First-principles data

tetragonal HfPt2Au [P4/mmm], (110) slab, 4.9 Å thick layer / r2SCAN (remark: doubtful) / workfunction: 4.62 eV